Simulation summary

r²SCAN+rVV10 shifted to the HSE06 gap run on RbCsAsP2 in #69 finished: refractive index extrapolated to infinite wavelength = 2.55, high-frequency dielectric constant = 6.52, refractive index at a wavelength of 589 nm = 2.97, birefringence Δn at long wavelengths = 0.709, birefringence value (Δn) at λ = 589 nm = 2.266, direct absorption edge (α = 1 μm⁻¹) = 1.59 eV
r²SCAN+rVV10 shifted to the HSE06 gap run on Al2NiSe4 in #166 finished: refractive index extrapolated to infinite wavelength = 2.61, high-frequency dielectric constant = 6.79, refractive index at a wavelength of 589 nm = 3.01, birefringence Δn at long wavelengths = 0.053, birefringence value (Δn) at λ = 589 nm = 0.405, direct absorption edge (α = 1 μm⁻¹) = 2.20 eV
r²SCAN shifted to the HSE06 gap run on Ni3TaMg2Sb3 in #9 finished: refractive index extrapolated to infinite wavelength = 4.41, high-frequency dielectric constant = 19.4, refractive index at a wavelength of 589 nm = 4.23, birefringence Δn at long wavelengths = 0.033, birefringence value (Δn) at λ = 589 nm = 0.431, direct absorption edge (α = 1 μm⁻¹) = 1.15 eV
r²SCAN shifted to the HSE06 gap run on Zn2CaK2O4 in #12 finished: refractive index extrapolated to infinite wavelength = 1.77, high-frequency dielectric constant = 3.15, refractive index at a wavelength of 589 nm = 1.81, birefringence Δn at long wavelengths = 0.057, birefringence value (Δn) at λ = 589 nm = 0.063, Abbe number = 25
r²SCAN+rVV10 shifted to the HSE06 gap run on C16H17NO in #4 finished: refractive index extrapolated to infinite wavelength = 1.74, high-frequency dielectric constant = 3.02, refractive index at a wavelength of 589 nm = 1.77, birefringence Δn at long wavelengths = 0.076, birefringence value (Δn) at λ = 589 nm = 0.083, Abbe number = 30
r²SCAN+rVV10 shifted to the HSE06 gap run on Mg3Cs2Br8 in #12 finished: refractive index extrapolated to infinite wavelength = 1.71, high-frequency dielectric constant = 2.94, refractive index at a wavelength of 589 nm = 1.74, birefringence Δn at long wavelengths = 0.016, birefringence value (Δn) at λ = 589 nm = 0.018, Abbe number = 37
r²SCAN shifted to the HSE06 gap run on Cu2ErPrO2S2 in #99 finished: refractive index extrapolated to infinite wavelength = 2.50, high-frequency dielectric constant = 6.23, refractive index at a wavelength of 589 nm = 2.64, birefringence Δn at long wavelengths = 0.109, birefringence value (Δn) at λ = 589 nm = 0.149, direct absorption edge (α = 1 μm⁻¹) = 2.67 eV
r²SCAN+rVV10 shifted to the HSE06 gap run on TmO2H2Cl in #62 finished: refractive index extrapolated to infinite wavelength = 1.80, high-frequency dielectric constant = 3.25, refractive index at a wavelength of 589 nm = 1.82, birefringence Δn at long wavelengths = 0.053, birefringence value (Δn) at λ = 589 nm = 0.055, Abbe number = 56